Computed values

formula, symmetry, functional, colour CIELAB (L*), colour CIELAB (a*), colour CIELAB (b*), colour CIELAB (C*)
Zn₂La₃Ca, Pmc2₁, DFT (r2SCAN), 84, -1, 3, 3
LiMgPdSn-type CoFeMnSi, -, DFT (r2SCAN), 80, -3, 4, 5
Zn₆Cu₅, Immm, DFT (r2SCAN), 92, -2, 30, 30
CuNi₂Ba, R3̄m, DFT (r2SCAN), 78, 1, 5, 5
Zn₂Cu₂MgSr, P3̄m1, DFT (r2SCAN), 86, 9, 12, 15
Cu₅SrAs₃, Cmcm, DFT (r2SCAN), 68, -3, -6, 7
Pd₂Ca₃, R3̄, DFT (r2SCAN), 78, 5, 8, 10
Al₄Cu₁₅Si, P4/mmm, DFT (r2SCAN), 78, 16, 4, 17
Ni5Pt4Au, P4/mmm, DFT (r2SCAN), 86, 1, 4, 4
InPd₂Tb₂, P4/mbm, DFT (r2SCAN), 75, 2, 0.00, 2
ZrNiIr, P63/mmc, DFT (r2SCAN), 77, 1, 4, 4
Co₂VMg, P4/mmm, DFT (r2SCAN), 80, 4, -2, 5
Zr₄CP₂N, P3̄m1, DFT (r2SCAN), 74, 1, 0.00, 1
Y₄GeP₃, Pm3̄m, DFT (r2SCAN), 62, 1, 2, 2
Ta2Se, P4/nmm, r2SCAN+rVV10, 74, 4, 5, 7
SnRhLa, C2/m, DFT (r2SCAN), 74, -1, 3, 3
InTiAu₂, Fm3̄m, DFT (r2SCAN), 78, -1, -4, 4
Ga₃Pd₂Y₂, C2/m, DFT (r2SCAN), 78, 3, 5, 5
AgPd, I4₁/amd, DFT (r2SCAN), 81, 0.00, 6, 6
Mg₂YLa₄, R3̄m, DFT (r2SCAN), 86, 0.00, 3, 3
SnRu₂LaP, P4/nmm, DFT (r2SCAN), 77, 2, 5, 6
Y3RhGa3, C2/m, DFT (r2SCAN), 75, 0.00, 6, 6
NbZr₃Hf₂N₆, C2/m, DFT (r2SCAN), 93, -1, 7, 7
Ti₃SiC, Pnma, DFT (r2SCAN), 74, -1, 1, 1